{"formula": "MnIr2", "sg": "P-3m1", "xc": "LDA, by the generalised Bloch theorem", "spin-spiral period length 2π/q via the generalized Bloch theorem (GBT) [Å]": 4}
{"formula": "YMn3O5", "sg": "R3m", "xc": "LDA+U, by the generalised Bloch theorem", "spin-spiral period length 2π/q via the generalized Bloch theorem (GBT) [Å]": 10}
{"formula": "Mg11Ni2Mn7Ge10O40", "sg": "#166", "xc": "LDA+U, by the generalised Bloch theorem", "spin-spiral period length 2π/q via the generalized Bloch theorem (GBT) [Å]": 9}
{"formula": "Mg3V2O5", "sg": "C2/m", "xc": "LDA+U, by the generalised Bloch theorem", "spin-spiral period length 2π/q via the generalized Bloch theorem (GBT) [Å]": 7}